Calculated properties

compound & symmetry & system & theory & result & experiment \\
\hline
SrCuSb & P6$_{3}$/mmc & no spin & r2SCAN+rVV10 & mass per unit volume 5.89 g/cc; energy of cohesion 3.79 eV atom⁻¹ & - \\
germanium monosulfide & Ama2 & - & r2SCAN+rVV10 & mass per unit volume 4.02 g/cc; decomposition energy (negative if stable) 43 meV/atom; energy of cohesion 3.83 eV atom⁻¹ & GeS (Pnma): cohesive energy 715 kJ/mol (heats of formation); GeS (amorphous): density 3.31 g/cm³ (freshly precipitated powder) \\